First-principles data

ωB97M-V/SMD//B3LYP-D4 predicts that the aqueous cleavage of the In-O bond of In(OH)2(H2O)-OSn(OH)3 (a cluster model of an oxide of In, Ga, Zn or Sn, such as IGZO or ITO) by water (hydrolyzed in pure water, 3 more waters included explicitly) (remark: this method missed its lab check; the change with temperature is unreliable; the metal has fewer neighbors than in many solids, so may react far more easily than its film; the metal may hold too few waters; ωB97M-V's barriers on metals are below measured ones; forms with a further bridge, which can be much lower, were left out) has a Gibbs energy barrier at 80 °C (largest rise from the reactants or any minimum reached first) of 49.3 kJ/mol, a log10 of the Eyring rate per bond in s⁻¹ (80 °C, in pure water) of 5.6, a Gibbs energy barrier at 160 °C (largest rise from the reactants or any minimum reached first) of 51.0 kJ/mol and a log10 of the Eyring rate per bond in s⁻¹ (160 °C, in pure water) of 6.8.
ωB97M-V/SMD//B3LYP-D4 gives wet-etch cleavage of the Si-O bond of Si(C6H5)(OH)2-OSiH3 by OH⁻ in water (cluster stand-in for a low-k film or silane monolayer) (3 extra explicit H2O, [etchant] = 1 M, associative pathway) (remark: this method missed its lab check; the change with temperature is unreliable) a Gibbs energy barrier at 80 °C (largest rise from the reactants or any minimum reached first) of 43.1 kJ/mol and a log10 of the Eyring rate per bond in s⁻¹ (80 °C, 1 mol/L of etchant) of 6.5.
ωB97M-V/SMD//B3LYP-D4 predicts that the cleavage of the Ti–O bond by HCl in water for the Ti(OH)3-OTi(OH)3 cluster model of TiO2 (with 3 extra waters treated explicitly, 1 mol L⁻¹ preassembled etchant, metal first coordinates the incoming group) (remark: this method missed its lab check; the change with temperature is unreliable; the metal has fewer neighbors than in many solids, so may react far more easily than its film; the metal may hold too few waters; ωB97M-V's barriers on metals are below measured ones; forms with a further bridge, which can be much lower, were left out) has a Gibbs energy barrier at 80 °C (largest rise from the reactants or any minimum reached first) of 44.7 kJ/mol and a log10 of the Eyring rate per bond in s⁻¹ (80 °C, 1 mol/L of preassociated etchant) of 6.2.
ωB97M-V/SMD//B3LYP-D4 predicts that the wet-etch step hydrolysing the Si-H bond of Si(GeH3)3-H (SiGe cluster model) with water and assisting NH3 (3 extra explicit H2O, [etchant] = 1 M, associative pathway) (remark: this method missed its lab check; the change with temperature is unreliable) has a Gibbs energy barrier at 80 °C (largest rise from the reactants or any minimum reached first) of 119.0 kJ/mol and a log10 of the Eyring rate per bond in s⁻¹ (80 °C, 1 mol/L of etchant) of -4.7.
ωB97M-V/SMD//B3LYP-D4 predicts that the antimony-doped silicon cluster model Si(OH)3–SbH2 undergoing Si–Sb bond cleavage by OH⁻ (aq) (3 extra explicit H2O, [etchant] = 1 M, associative pathway) (remark: this method missed its lab check; the change with temperature is unreliable) has a Gibbs energy barrier at 80 °C (largest rise from the reactants or any minimum reached first) of 52.6 kJ/mol and a log10 of the Eyring rate per bond in s⁻¹ (80 °C, 1 mol/L of etchant) of 5.1.
ωB97M-V/SMD//B3LYP-D4 gives the aqueous cleavage of the Si-N bond of SiF3-NHCH3 (a cluster model of SiCN) by HF (3 further explicit waters, etchant at 1 mol/L, associative path) (remark: this method missed its lab check; the change with temperature is unreliable; ωB97M-V's Si-N barriers are far below those from measured etch rates) a Gibbs energy barrier at 80 °C (largest rise from the reactants or any minimum reached first) of 78.5 kJ/mol and a log10 of the Eyring rate per bond in s⁻¹ (80 °C, 1 mol/L of etchant) of 1.3.
ωB97M-V/SMD//B3LYP-D4 predicts that the aqueous cleavage of the Si-O bond of SiF-O at a corner of the cube Si8O12, whose other corners bear H (a cluster model of SiO2) by water (neat H₂O, associative path, 3 added explicit H₂O) (remark: this method missed its lab check; the change with temperature is unreliable) has a Gibbs energy barrier at 80 °C (largest rise from the reactants or any minimum reached first) of 73.5 kJ/mol, a log10 of the Eyring rate per bond in s⁻¹ (80 °C, in pure water) of 2.0, a Gibbs energy barrier at 160 °C (largest rise from the reactants or any minimum reached first) of 85.6 kJ/mol and a log10 of the Eyring rate per bond in s⁻¹ (160 °C, in pure water) of 2.6.
ωB97M-V/SMD//B3LYP-D4 predicts that the aqueous SiF3-OSiH3 + F⁻ reaction (Si–O cleavage, SiO2 cluster model) (4 extra explicit H2O, [etchant] = 1 M, associative pathway) (remark: this method missed its lab check; the change with temperature is unreliable) has a Gibbs energy barrier at 80 °C (largest rise from the reactants or any minimum reached first) of 35.7 kJ/mol and a log10 of the Eyring rate per bond in s⁻¹ (80 °C, 1 mol/L of etchant) of 7.6.
ωB97M-V/SMD//B3LYP-D4 gives the wet-etch step in which aqueous OH⁻ breaks the Ti-O bond of the TiO2 cluster model TiF3-OTi(OH)3 (3 additional explicit water molecules, 1 M etchant, hydrolysis) (remark: this method missed its lab check; the change with temperature is unreliable; rough, as its top isn't a saddle; the metal has fewer neighbors than in many solids, so may react far more easily than its film; the metal may hold too few waters; ωB97M-V's barriers on metals are below measured ones; forms with a further bridge, which can be much lower, were left out) a Gibbs energy barrier at 80 °C (largest rise from the reactants or any minimum reached first) of 29.1 kJ/mol and a log10 of the Eyring rate per bond in s⁻¹ (80 °C, 1 mol/L of etchant) of 8.6.
ωB97M-V/SMD//B3LYP-D4 gives Si-H scission by HF (aq., SiH(SiH3)2-H cluster for Si) (no-adduct direct mechanism, +1 explicit H2O, 1 M etchant) (remark: this method missed its lab check; the change with temperature is unreliable) a Gibbs energy barrier at 80 °C (largest rise from the reactants or any minimum reached first) of 154.2 kJ/mol and a log10 of the Eyring rate per bond in s⁻¹ (80 °C, 1 mol/L of etchant) of -9.9.
ωB97M-V/SMD//B3LYP-D4 gives the Si(OH)3-Ge(GeH3)3 + HO2⁻ reaction in aqueous solution (Si–Ge bond oxidation, SiGe cluster model) (3 more waters included explicitly, 1 mol dm⁻³ etchant, oxidation proceeds stepwise) (remark: this method missed its lab check; the change with temperature is unreliable; a structure keeps a stray imaginary mode; ωB97M-V's barriers for Ge and SiGe are far above those from measured etch rates) a Gibbs energy barrier at 80 °C (largest rise from the reactants or any minimum reached first) of 35.0 kJ/mol and a log10 of the Eyring rate per bond in s⁻¹ (80 °C, 1 mol/L of etchant) of 7.7.
ωB97M-V/SMD//B3LYP-D4 gives acidic Ga–O hydrolysis (cluster: Ga(OH)F(H2O)-OGa(OH)2(H2O), model for: Ga2O3, etchant: aq. H3O⁺) (3 additional explicit water molecules, 1 M etchant, hydrolysis) (remark: this method missed its lab check; the change with temperature is unreliable; the metal has fewer neighbors than in many solids, so may react far more easily than its film; the metal may hold too few waters; ωB97M-V's barriers on metals are below measured ones; forms with a further bridge, which can be much lower, were left out) a Gibbs energy barrier at 80 °C (largest rise from the reactants or any minimum reached first) of 56.1 kJ/mol, a log10 of the Eyring rate per bond in s⁻¹ (80 °C, 1 mol/L of etchant) of 4.6, a Gibbs energy barrier at 160 °C (largest rise from the reactants or any minimum reached first) of 58.6 kJ/mol and a log10 of the Eyring rate per bond in s⁻¹ (160 °C, 1 mol/L of etchant) of 5.9.
ωB97M-V/SMD//B3LYP-D4 predicts that Si-Si oxidation in SiHF2-SiH3 (Si cluster model) by aqueous H2O2 + HCl (3 extra waters included explicitly, relative to the preassociated etchant at 1 M, multistep oxidation path) (remark: this method missed its lab check; the change with temperature is unreliable) has a Gibbs energy barrier at 80 °C (largest rise from the reactants or any minimum reached first) of 87.2 kJ/mol and a log10 of the Eyring rate per bond in s⁻¹ (80 °C, 1 mol/L of preassociated etchant) of 0.0.
ωB97M-V/SMD//B3LYP-D4 gives the wet-etch step hydrolysing the Si-H bond of Si(GeH3)3-H (SiGe cluster model) with water and assisting H3PO4 (3 extra explicit H2O, [etchant] = 1 M, direct route, no adduct) (remark: this method missed its lab check; the change with temperature is unreliable) a Gibbs energy barrier at 80 °C (largest rise from the reactants or any minimum reached first) of 159.1 kJ/mol, a log10 of the Eyring rate per bond in s⁻¹ (80 °C, 1 mol/L of etchant) of -10.7, a Gibbs energy barrier at 160 °C (largest rise from the reactants or any minimum reached first) of 175.8 kJ/mol and a log10 of the Eyring rate per bond in s⁻¹ (160 °C, 1 mol/L of etchant) of -8.2.
ωB97M-V/SMD//B3LYP-D4 predicts that Ge-Ge bond cleavage by HF in the germanium cluster model GeH2(GeH3)-GeH3 in water (6 extra explicit H2O, [etchant] = 1 M, direct route, no adduct) (remark: this method missed its lab check; the change with temperature is unreliable; ωB97M-V's barriers for Ge and SiGe are far above those from measured etch rates) has a Gibbs energy barrier at 80 °C (largest rise from the reactants or any minimum reached first) of 163.3 kJ/mol and a log10 of the Eyring rate per bond in s⁻¹ (80 °C, 1 mol/L of etchant) of -11.3.
ωB97M-V/SMD//B3LYP-D4 predicts that the H3O⁺-promoted hydrolysis of the Si–N bond of the Si3N4 model cluster Si(NH2)2(OH)-NHSiH3 in water (4 extra explicit H2O, [etchant] = 1 M, associative pathway) (remark: this method missed its lab check; the change with temperature is unreliable; probably overstates the barrier, as another protonated group would leave first; ωB97M-V's Si-N barriers are far below those from measured etch rates) has a Gibbs energy barrier at 80 °C (largest rise from the reactants or any minimum reached first) of 66.2 kJ/mol, a log10 of the Eyring rate per bond in s⁻¹ (80 °C, 1 mol/L of etchant) of 3.1, a Gibbs energy barrier at 160 °C (largest rise from the reactants or any minimum reached first) of 69.1 kJ/mol and a log10 of the Eyring rate per bond in s⁻¹ (160 °C, 1 mol/L of etchant) of 4.6.